First-principles data

MgSnO$_3$ (space group R32) | DFT (LDA) | mean electron mass 0.25 electron masses